First-principles data

Formula  Space group  System  Theory  Remark  Result
the gas-phase dissociative ionization e⁻ + AlF(OH) → AlF + OH⁺ + 2 e⁻  -  -  B2GP-PLYP-D3(BJ)//ωB97X-D3(BJ)  not checked against measurements  thermodynamic threshold energy at 0 K 16.26 eV
SiOCH, modeled as methylated amorphous SiO2 with 2.8 Si-CH3 and 1.4 OH per nm²  -  reaction C-H* + RuO4 → C-(RuO4·H)* at a full inhibitor layer of methanesulfonic acid (bound by MeSO3H + OH* → CH3SO3* + H2O; 0.7 per nm²), in-plane cell area 1.45 nm², pressure of the gas 10 Pa  transition-state theory on optB88-vdW//r2SCAN+rVV10  not checked against measurements; one patch of a glass that a learned potential made; the product can fall back, so it assumes a further step that takes 1 s; the slab may have a lower form; with estimated vibrations  log10 of the site-normalised net rate (s⁻¹) at 150 °C, parallel reactions not considered -8.3; log10 of the site-normalised net rate (s⁻¹) at 250 °C, parallel reactions not considered -8.3; log10 of the site-normalised net rate (s⁻¹) at 350 °C, parallel reactions not considered -9.0
Fe interstitial impurity inside a free-standing trigonal-prismatic (2H) WS2 monolayer  -  -  r2SCAN+rVV10  the same atoms are lower as another defect; not checked against measurements  E_form (neutral, bcc Fe reference) 5.98 eV
wurtzite-type AlN with zinc substituted on 8.33% and silicon on 8.33% of the cation sites  -  (0001) layer biaxially strained by 0%, one quasi-random Al40Zn4Si4N48 structure, one polar domain  DFT-LDA  not checked against measurements  e33 1.54 C/m²; e31 -0.64 C/m²; e15 -0.36 C/m²; e31,f piezoelectric coefficient of a substrate-clamped film -1.11 C/m²
gas-phase oxidative addition Rh(MeCp) + HI → RhH(MeCp)I  -  -  ωB97X-D3(BJ)  -  molar reaction entropy Δ_rS at T = 298 K and p = 1 bar -155.4 J/(mol K); ΔZPE of reaction 12.6 kJ/mol
aqueous conversion of [Ce(C10H12N2O8)(H2O)2]⁻ (distorted dodecahedral, doublet, ligand bound by 2 amine N and 4 carboxyl O) to [Ce(C10H12N2O8)(H2O)]⁻ (pentagonal bipyramidal, doublet, ligand bound by 2 amine N and 4 carboxyl O)  -  balanced by liquid water; ligand, in any protonation state: ethylenediaminetetraacetate  LC-ωPBE-D3(BJ)/SMD//B3LYP-D4 with no outer waters  not checked against measurements  standard ΔG at 25 °C -2.7 kJ/mol
iridium  Fm-3m, no. 225  Mn replacing Ir at the peak of the γ-surface path for a 1/6[11-2] displacement on (111)  DFT (r2SCAN)  not checked against measurements  ΔE_seg (site adjacent to the fault plane, nearest position, negative = segregation favored) -0.101 eV; change in fault energy per 1% of sites, estimated for a dilute random solid solution -6.5 mJ/m²
bare Mo(110)  -  ordered monolayer of the carboxylic acid C13H10O2 (R-COOH → RCOO* + ½ H2, R = biphenyl-4-yl), 3.58 molecules per nm², 1 per cell  rev-vdW-DF2  this kind of calculation missed its lab check; such tilts were far too large; a carboxylate has bent over, and binds through its carbon too  chain tilt angle from the surface normal 42 degrees
gas-phase ion-pair formation e⁻ + Si(OH)(OtBu)2 → Si(OH)(OtBu)⁺ + OtBu⁻ + e⁻  -  -  PBE0-D3(BJ)//ωB97X-D3(BJ)  not checked against measurements  thermodynamic threshold energy at 0 K 9.52 eV
native copper oxide modeled as Cu2O(100) with 5.6 bridging OH nm⁻²  -  bis(cyclopentadienyl)cobalt adsorbed, 1.43 nm² supercell  HSE06-D3(BJ)//r2SCAN+rVV10  not checked against measurements  molecular ΔE_ads (negative for binding) -0.83 eV
polar orthorhombic (Pca21) Hf0.5Zr0.5O2 with Si on 6.25% of the cation sites  -  (111) film, in-plane biaxial strain -2%, a single quasi-random Hf15Zr15Si2O64 configuration  DFT (r2SCAN)  not checked against measurements  cell length a 5.291 Å; unit-cell edge b 4.985 Å; c 5.028 Å
gaseous SbH2(OEt)  -  name: ethoxodihydridoantimony  ωB97M-V//ωB97X-D3(BJ)  -  ΔE_relax (cation, neutral geometry → cation geometry) -0.90 eV
gas-phase ion-pair formation e⁻ + GaMe(NMe2) → Ga(NMe2)⁺ + CH3⁻ + e⁻  -  -  PBE0-D3(BJ)//ωB97X-D3(BJ)  not checked against measurements  thermodynamic threshold energy at 0 K 8.50 eV
wurtzite gallium mononitride  -  nitrogen–gallium divacancy, μ_tot(q = +1) = 1 μB, μ_tot(q = 0) = 0 μB  HISS  such values missed their lab check  photon energy of vertical emission on electron capture at charge +1, if radiative 1.64 eV; vertical optical transition energy for electron ionization at q = 0 3.10 eV; vertical photoluminescence energy for hole capture at charge 0 0.96 eV; vertical hole photoionization energy of the defect in charge state +1 2.42 eV
CoSi2  Fm-3m  Ag migration by the vacancy mechanism, on Co's site, paired with a vacancy of Co  RPBE on r2SCAN geometries  not checked against measurements; an upper bound; activation energies built on it missed their lab check  activation energy for migration in three dimensions 2.00 eV; E_saddle,max (solute hops) − E_min (solute–vacancy pair) 1.48 eV
tetragonal Hf0.5Zr0.5O2 in P42/nmc with Al at 3.12% and Y at 3.12% of the cation sites and O vacancies at 1.56% of the O sites for charge neutrality  -  fully relaxed, single Hf15Zr15AlYO63 SQS  hybrid DFT (HSE06)  the same calculation in r2SCAN+rVV10 missed its lab check; the tetragonal cell is distorted, and is tetragonal only on average  ε_r^S (static, mean) 42.5; smallest principal component of the clamped static dielectric tensor 19.4; middle eigenvalue of the static dielectric tensor at fixed strain 39.6; greatest principal value of the static relative permittivity tensor at zero strain change 68.7
Br atom loss from gaseous CHFBr2 to form CHFBr  -  -  CCSD(T)//ωB97X-D3(BJ)  not checked against measurements  BDE at 0 K 2.74 eV
interstitial C near the interface of SiO2 on 4H-SiC(11-20)  -  0.9 Å into the amorphous SiO2 from interface 1, bonded to 1 C + 1 O at charge +2, bonded to 1 O at charge -2  hybrid DFT (HSE06)  one site in one model; a metastable level; includes a wider rearrangement of the stack; the defect moves or rebonds away from this site; not converged with the cell's size; its depth differs with its charge; this method missed its lab check  thermodynamic charge-state transition energy (-1/-2) measured from the valence band top of 4H-SiC 2.66 eV; -1/-2 charge-transition level with respect to the 4H-SiC CBM, positive below it 0.47 eV; (-1/-2) charge transition level above the VBM of amorphous SiO2 5.05 eV; conduction band minimum of amorphous SiO2 minus the (-1/-2) charge transition level 2.42 eV
amorphous In-Ga-Zn oxide (In:Ga:Zn = 1:4:1)  -  O atom (bonded to 2 In and 2 Ga at 2.00 to 2.21 Å), defect-free, quenched sample 1  HSE06 on r2SCAN geometries  such values missed their lab check; a learned potential made the glass; the sign means little, as η is near 1  C_Q(¹⁷O) 1.48 MHz
slab model of the orthorhombic Pca21 ZrO2 (101) surface (free-standing, 6 cation layers)  -  c-axis polarization, 1×2 surface periodicity, positive face gaining and negative face losing 1 O²⁻ per 74 Å²  HSE06 on r2SCAN+rVV10 geometries  not checked against measurements  specific surface energy (mean of both faces) 1.6 J/m2; energy with respect to the bulk monoclinic (P21/c) phase 686.3 meV per cation; parent bulk phase energy with the monoclinic (P21/c) bulk set to zero 62.7 meV per cation; E(film with charges on its faces) − E(bare film), per charge pair -0.660 eV; vacuum level difference between the polar faces (positive minus negative) 0.33 eV; change in ionization potential relative to the bare film (from the bulk VBM, averaged over both surfaces) 0.14 eV
yttrium interstitial in methylated silica glass (SiCOH) with two methyls per three silicon atoms  -  q = +1 e, Fermi level in mid-gap, arithmetic mean over the global-minimum sites of the cells  HSE06 on r2SCAN geometries  not checked against measurements; the glass is a bond-switching model  solution energy relative to a free Y atom -4.72 eV
bilayer of GaSe-type In2SSe (Se-In-In-S from the bottom) on InSe in AbbA CbbC stacking  -  registry given bottom first, anions in caps, strained to a shared lattice constant a  rev-vdW-DF2 with spin-orbit coupling  not checked against measurements  valence-band maximum (VBM) energy referenced to the upper vacuum level, at a fraction 0.22 of the path from Γ to K -6.073 eV; wavefunction weight on layer 1 from the bottom at the valence band edge E_v 48 %; wavefunction weight on layer 2 from the bottom at the valence band edge E_v 52 %; E_CBM(Γ) − E_vac (top side) -5.120 eV; wavefunction weight on layer 1 from the bottom at the conduction band edge E_c 42 %; wavefunction weight on layer 2 from the bottom at the conduction band edge E_c 58 %
5-layer stack of MoS2 in AbA CaC BcB CaC AcA stacking  -  stacking written from the bottom layer up, anion sites capitalized  HSE06 on r2SCAN+rVV10 geometries  not checked against measurements  computed bandgap energy 1.5 eV
α-gallia  -  Sn at the Ga position, defects of charge +1, no scattering by free electrons or holes, mean over crystal directions  HSE06 (partly with r2SCAN force constants) + T-matrix and Boltzmann transport  the same calculation in r2SCAN missed its lab check on dopants that give free carriers; the defect's scattering is probably a little low  critical defect concentration for a 10% drop in κ_L at 300 K 3.4e+20 cm⁻³